Si(111), with one H on each top Si atom, etch step (*Si)GeCl3 + H(g) → *Si• + GeHCl3(g) (H• breaking the last Ge-Si back bond, from the Ge side), 1.15 nm² cell / rev-vdW-DF2//r2SCAN+rVV10 (remark: not checked against measurements) / adsorption energy before reaction (negative if bound): -0.04 eV / reaction energy (from the separated reactants to the separated products): -0.56 eV
clean rutile TiO<sub>2</sub>(110) surface, etch step CCl4(g) → CCl2 (on 1 O) + 2 Cl (each on 1 Ti) (CCl4 breaking its C-Cl bond), 1.15 nm² surface cell / r2SCAN+rVV10 (remark: sensitive to the slab's thickness; the saddle may be that of another motion) / Bader charge of the reacting Ti atom at the transition state: 2.34 e / Bader charge of the reacting O atom at the transition state: -1.10 e / Bader charge of the reacting C atom at the transition state: 0.51 e / Bader charge of the reacting Cl atom at the transition state: -0.63 e
Ag on B's site in free-standing monolayer h-BN / rev-vdW-DF2 (remark: depends on the cell's size; a lower bound, as the guest's own compounds aren't counted; not checked against measurements) / formation energy when neutral (B-rich, with Ag from fcc Ag): 9.07 eV / formation energy when neutral (N-rich, with Ag from fcc Ag): 6.52 eV
bare m-HfO<sub>2</sub>(-111) surface, ordered monolayer of the sulfonic acid C4H10O3S (R-SO3H → RSO3* + H*, R = butyl, H* on a surface anion), molecules packed at 2.29 per nm², 1 to a cell / rev-vdW-DF2 (remark: not checked against measurements) / reaction energy per molecule (from the uncoated surface and the gas, negative if favourable): -3.40 eV / reaction energy per area (from the uncoated surface and the gas, negative if favourable): -7.8 eV/nm²